DFT results

Within LDA (VWN), the (001) face of rock-salt SnTe (18.9 Å film) (remark: doubtful: it includes the strain energy of another functional's geometry) is found to have a surface energy of 0.29 J/m2. Within rev-vdW-DF2, GeSe in #160 is found to have an elastic constant C44 of 31.80 GPa, a Poisson's ratio (Hill average) of 0.231, a longitudinal speed of sound in a polycrystal of 3.749 km/s, a transverse speed of sound in a polycrystal of 2.217 km/s and an elastic Debye temperature of 253.7 K. Within PW91, the (001) face of LiAlO$_2$ in #92 (9.4 Å film) is found to have an electron affinity of 2.59 eV. A slab model of the (100) surface of InBi (about 12 Å thick, with Sb for the outermost Bi) was studied in DFT (PBEsol), where its mean distance to the nearest neighbour equals 3.017 Å, its height between the outermost atoms equals 9.587 Å and its distance from a replaced site to the nearest atom of the rest of the film equals 2.943 Å. Within PBE+D3(BJ), a sheet of BiSbSe3 in R3m (2 layers) is found to have a computed band gap of 0.38 eV. Within DFT (PBE), Cu2SeSO8 in Amm2 is found to have a mean electron effective mass of 0.91 m_e. Within r2SCAN+D3(BJ), SrZn$_2$N$_2$ in #10 is found to have a density of states within about 0.2 eV of the Fermi level of 0.176 states/eV per atom. A neutral As monovacancy (V$_\text{As}$) (site 4 of 5) in In$_6$PAs$_5$ in #156 (36-atom cell) was studied in HSE06 hybrid DFT (remark: doubtful), where its net spin moment of the cell equals 0.995 μB.